Calculated properties

Q: What does r2SCAN+rVV10 give for CHKN₄O (P2₁/c, #14)?
A: The lattice vibrational free energy at 50 K is 141 meV per atom, the lattice vibrational free energy at 100 K is 139 meV per atom, the lattice vibrational free energy at 200 K is 130 meV per atom, the lattice vibrational free energy at 298 K is 115 meV per atom, the lattice vibrational free energy at 600 K is 46 meV per atom and the lattice vibrational free energy at 1000 K is -90 meV per atom.

Q: What does r2SCAN+rVV10 give for SrSn₂As₂ (R3̄m, #166)?
A: The lattice vibrational free energy at 50 K is 21 meV per atom, the lattice vibrational free energy at 100 K is 15 meV per atom, the lattice vibrational free energy at 200 K is -11 meV per atom, the lattice vibrational free energy at 298 K is -48 meV per atom, the lattice vibrational free energy at 600 K is -207 meV per atom and the lattice vibrational free energy at 1000 K is -478 meV per atom.

Task: estimate the r2SCAN result for ZnRuSbO6 (P42nm).
Answer: lattice vibrational free energy at 50 K 70 meV per atom, lattice vibrational free energy at 100 K 69 meV per atom, lattice vibrational free energy at 200 K 61 meV per atom, lattice vibrational free energy at 298 K 47 meV per atom, lattice vibrational free energy at 600 K -34 meV per atom and lattice vibrational free energy at 1000 K -195 meV per atom

Q: What does r2SCAN+U give for Sc₂V₄O₉ (P2/c, #13)?
A: The lattice vibrational free energy at 50 K is 70 meV per atom, the lattice vibrational free energy at 100 K is 69 meV per atom, the lattice vibrational free energy at 200 K is 63 meV per atom, the lattice vibrational free energy at 298 K is 50 meV per atom, the lattice vibrational free energy at 600 K is -25 meV per atom and the lattice vibrational free energy at 1000 K is -180 meV per atom.

Task: estimate the r2SCAN result for Rb2W3O9(TeO3) (P31c).
Answer: lattice vibrational free energy at 50 K 65 meV per atom, lattice vibrational free energy at 100 K 62 meV per atom, lattice vibrational free energy at 200 K 48 meV per atom, lattice vibrational free energy at 298 K 27 meV per atom, lattice vibrational free energy at 600 K -75 meV per atom and lattice vibrational free energy at 1000 K -264 meV per atom

Q: What does r2SCAN give for BaSr₂CuF₈ (P1̄, #2)?
A: The lattice vibrational free energy at 50 K is 40 meV per atom, the lattice vibrational free energy at 100 K is 37 meV per atom, the lattice vibrational free energy at 200 K is 21 meV per atom, the lattice vibrational free energy at 298 K is -4 meV per atom, the lattice vibrational free energy at 600 K is -124 meV per atom and the lattice vibrational free energy at 1000 K is -341 meV per atom.

Task: estimate the r2SCAN result for Mg₂HfO₄ (Fd3̄m, #227).
Answer: lattice vibrational free energy at 50 K 70 meV per atom, lattice vibrational free energy at 100 K 69 meV per atom, lattice vibrational free energy at 200 K 62 meV per atom, lattice vibrational free energy at 298 K 48 meV per atom, lattice vibrational free energy at 600 K -31 meV per atom and lattice vibrational free energy at 1000 K -190 meV per atom

Task: estimate the r2SCAN result for TbPS (Pnma).
Answer: lattice vibrational free energy at 50 K 39 meV per atom, lattice vibrational free energy at 100 K 37 meV per atom, lattice vibrational free energy at 200 K 21 meV per atom, lattice vibrational free energy at 298 K -4 meV per atom, lattice vibrational free energy at 600 K -122 meV per atom and lattice vibrational free energy at 1000 K -337 meV per atom

Q: What does r2SCAN give for Ba₃GaN₃ (P6₃/m, #176)?
A: The lattice vibrational free energy at 50 K is 40 meV per atom, the lattice vibrational free energy at 100 K is 36 meV per atom, the lattice vibrational free energy at 200 K is 17 meV per atom, the lattice vibrational free energy at 298 K is -12 meV per atom, the lattice vibrational free energy at 600 K is -141 meV per atom and the lattice vibrational free energy at 1000 K is -371 meV per atom.

Task: estimate the r2SCAN result for Li₂PdP₂O₇ (Imma, #74).
Answer: lattice vibrational free energy at 50 K 92 meV per atom, lattice vibrational free energy at 100 K 91 meV per atom, lattice vibrational free energy at 200 K 84 meV per atom, lattice vibrational free energy at 298 K 71 meV per atom, lattice vibrational free energy at 600 K 0.0 meV per atom and lattice vibrational free energy at 1000 K -145 meV per atom

Q: What does r2SCAN give for Ag₂F₃ (C2/c, #15)?
A: The lattice vibrational free energy at 50 K is 32 meV per atom, the lattice vibrational free energy at 100 K is 26 meV per atom, the lattice vibrational free energy at 200 K is 2 meV per atom, the lattice vibrational free energy at 298 K is -31 meV per atom, the lattice vibrational free energy at 600 K is -177 meV per atom and the lattice vibrational free energy at 1000 K is -428 meV per atom.

Task: estimate the r2SCAN+rVV10 result for MgGa₂Te₄ (R3̄m, #166).
Answer: lattice vibrational free energy at 50 K 23 meV per atom, lattice vibrational free energy at 100 K 17 meV per atom, lattice vibrational free energy at 200 K -9 meV per atom, lattice vibrational free energy at 298 K -47 meV per atom, lattice vibrational free energy at 600 K -205 meV per atom and lattice vibrational free energy at 1000 K -475 meV per atom

Q: What does r2SCAN give for SrPdWO6 (P312)?
A: The lattice vibrational free energy at 50 K is 67 meV per atom, the lattice vibrational free energy at 100 K is 65 meV per atom, the lattice vibrational free energy at 200 K is 55 meV per atom, the lattice vibrational free energy at 298 K is 37 meV per atom, the lattice vibrational free energy at 600 K is -53 meV per atom and the lattice vibrational free energy at 1000 K is -227 meV per atom.

Task: estimate the r2SCAN+U result for Y₃VO₆ (R3̄, #148).
Answer: lattice vibrational free energy at 50 K 61 meV per atom, lattice vibrational free energy at 100 K 60 meV per atom, lattice vibrational free energy at 200 K 52 meV per atom, lattice vibrational free energy at 298 K 35 meV per atom, lattice vibrational free energy at 600 K -51 meV per atom and lattice vibrational free energy at 1000 K -223 meV per atom

Task: estimate the r2SCAN+rVV10 result for Ba₂Bi₃ (Immm, #71).
Answer: lattice vibrational free energy at 50 K 9 meV per atom, lattice vibrational free energy at 100 K -3 meV per atom, lattice vibrational free energy at 200 K -43 meV per atom, lattice vibrational free energy at 298 K -95 meV per atom, lattice vibrational free energy at 600 K -300 meV per atom and lattice vibrational free energy at 1000 K -631 meV per atom

Task: estimate the r2SCAN+rVV10 result for SrLaAuSe2S (Cmcm).
Answer: lattice vibrational free energy at 50 K 21 meV per atom, lattice vibrational free energy at 100 K 14 meV per atom, lattice vibrational free energy at 200 K -13 meV per atom, lattice vibrational free energy at 298 K -53 meV per atom, lattice vibrational free energy at 600 K -216 meV per atom and lattice vibrational free energy at 1000 K -493 meV per atom

Q: What does r2SCAN+U give for HoFeO3 (Pnma)?
A: The lattice vibrational free energy at 50 K is 61 meV per atom, the lattice vibrational free energy at 100 K is 60 meV per atom, the lattice vibrational free energy at 200 K is 50 meV per atom, the lattice vibrational free energy at 298 K is 33 meV per atom, the lattice vibrational free energy at 600 K is -56 meV per atom and the lattice vibrational free energy at 1000 K is -231 meV per atom.

Q: What does r2SCAN+U give for Ag₇NiF₁₂ (R3̄, #148)?
A: The lattice vibrational free energy at 50 K is 33 meV per atom, the lattice vibrational free energy at 100 K is 28 meV per atom, the lattice vibrational free energy at 200 K is 6 meV per atom, the lattice vibrational free energy at 298 K is -26 meV per atom, the lattice vibrational free energy at 600 K is -165 meV per atom and the lattice vibrational free energy at 1000 K is -409 meV per atom.

Task: estimate the r2SCAN result for BaLaBS₄ (P2₁/m, #11).
Answer: lattice vibrational free energy at 50 K 44 meV per atom, lattice vibrational free energy at 100 K 40 meV per atom, lattice vibrational free energy at 200 K 23 meV per atom, lattice vibrational free energy at 298 K -4 meV per atom, lattice vibrational free energy at 600 K -125 meV per atom and lattice vibrational free energy at 1000 K -344 meV per atom

Q: What does r2SCAN+U give for CoPtO₂ (R3̄m, #166)?
A: The lattice vibrational free energy at 50 K is 80 meV per atom, the lattice vibrational free energy at 100 K is 79 meV per atom, the lattice vibrational free energy at 200 K is 71 meV per atom, the lattice vibrational free energy at 298 K is 57 meV per atom, the lattice vibrational free energy at 600 K is -17 meV per atom and the lattice vibrational free energy at 1000 K is -170 meV per atom.

Q: What does r2SCAN+rVV10 give for SrCaZnAs₂ (Cmc2₁, #36)?
A: The lattice vibrational free energy at 50 K is 27 meV per atom, the lattice vibrational free energy at 100 K is 22 meV per atom, the lattice vibrational free energy at 200 K is 1 meV per atom, the lattice vibrational free energy at 298 K is -32 meV per atom, the lattice vibrational free energy at 600 K is -175 meV per atom and the lattice vibrational free energy at 1000 K is -425 meV per atom.

Q: What does r2SCAN give for CaAg2Se2 (P-3m1)?
A: The lattice vibrational free energy at 50 K is 19 meV per atom, the lattice vibrational free energy at 100 K is 12 meV per atom, the lattice vibrational free energy at 200 K is -17 meV per atom, the lattice vibrational free energy at 298 K is -57 meV per atom, the lattice vibrational free energy at 600 K is -225 meV per atom and the lattice vibrational free energy at 1000 K is -507 meV per atom.

Q: What does r2SCAN give for AgMnSe₂ (R3m, #160)?
A: The lattice vibrational free energy at 50 K is 21 meV per atom, the lattice vibrational free energy at 100 K is 13 meV per atom, the lattice vibrational free energy at 200 K is -16 meV per atom, the lattice vibrational free energy at 298 K is -57 meV per atom, the lattice vibrational free energy at 600 K is -224 meV per atom and the lattice vibrational free energy at 1000 K is -507 meV per atom.

Task: estimate the r2SCAN+rVV10 result for CoCrSe₂ (Pmm2, #25).
Answer: lattice vibrational free energy at 50 K 32 meV per atom, lattice vibrational free energy at 100 K 28 meV per atom, lattice vibrational free energy at 200 K 9 meV per atom, lattice vibrational free energy at 298 K -20 meV per atom, lattice vibrational free energy at 600 K -154 meV per atom and lattice vibrational free energy at 1000 K -390 meV per atom

Q: What does r2SCAN give for TlBi₃F₁₀ (Fm3̄m, #225)?
A: The lattice vibrational free energy at 50 K is 33 meV per atom, the lattice vibrational free energy at 100 K is 29 meV per atom, the lattice vibrational free energy at 200 K is 9 meV per atom, the lattice vibrational free energy at 298 K is -21 meV per atom, the lattice vibrational free energy at 600 K is -156 meV per atom and the lattice vibrational free energy at 1000 K is -393 meV per atom.

Q: What does r2SCAN give for PbBAsO₅ (P3₁, #144)?
A: The lattice vibrational free energy at 50 K is 83 meV per atom, the lattice vibrational free energy at 100 K is 81 meV per atom, the lattice vibrational free energy at 200 K is 69 meV per atom, the lattice vibrational free energy at 298 K is 52 meV per atom, the lattice vibrational free energy at 600 K is -35 meV per atom and the lattice vibrational free energy at 1000 K is -203 meV per atom.

Task: estimate the r2SCAN result for Sr₃CaO₄ (Cmmm, #65).
Answer: lattice vibrational free energy at 50 K 44 meV per atom, lattice vibrational free energy at 100 K 42 meV per atom, lattice vibrational free energy at 200 K 29 meV per atom, lattice vibrational free energy at 298 K 7 meV per atom, lattice vibrational free energy at 600 K -102 meV per atom and lattice vibrational free energy at 1000 K -305 meV per atom

Q: What does r2SCAN+U give for ZnCr₂O₆ (C2/m, #12)?
A: The lattice vibrational free energy at 50 K is 74 meV per atom, the lattice vibrational free energy at 100 K is 73 meV per atom, the lattice vibrational free energy at 200 K is 63 meV per atom, the lattice vibrational free energy at 298 K is 47 meV per atom, the lattice vibrational free energy at 600 K is -38 meV per atom and the lattice vibrational free energy at 1000 K is -205 meV per atom.

Task: estimate the r2SCAN+U result for CrVO4-type TiPO₄.
Answer: lattice vibrational free energy at 50 K 94 meV per atom, lattice vibrational free energy at 100 K 93 meV per atom, lattice vibrational free energy at 200 K 88 meV per atom, lattice vibrational free energy at 298 K 76 meV per atom, lattice vibrational free energy at 600 K 10 meV per atom and lattice vibrational free energy at 1000 K -129 meV per atom

Task: estimate the r2SCAN result for SrAu₂F₈ (I4̄, #82).
Answer: lattice vibrational free energy at 50 K 48 meV per atom, lattice vibrational free energy at 100 K 44 meV per atom, lattice vibrational free energy at 200 K 26 meV per atom, lattice vibrational free energy at 298 K 0.0 meV per atom, lattice vibrational free energy at 600 K -121 meV per atom and lattice vibrational free energy at 1000 K -337 meV per atom

Task: estimate the r2SCAN result for dmitryivanovite (CaAl₂O₄).
Answer: lattice vibrational free energy at 50 K 82 meV per atom, lattice vibrational free energy at 100 K 81 meV per atom, lattice vibrational free energy at 200 K 74 meV per atom, lattice vibrational free energy at 298 K 60 meV per atom, lattice vibrational free energy at 600 K -14 meV per atom and lattice vibrational free energy at 1000 K -165 meV per atom

Task: estimate the r2SCAN+rVV10 result for Ag₃NbS₄ (P4̄3m, #215).
Answer: lattice vibrational free energy at 50 K 34 meV per atom, lattice vibrational free energy at 100 K 28 meV per atom, lattice vibrational free energy at 200 K 6 meV per atom, lattice vibrational free energy at 298 K -26 meV per atom, lattice vibrational free energy at 600 K -167 meV per atom and lattice vibrational free energy at 1000 K -412 meV per atom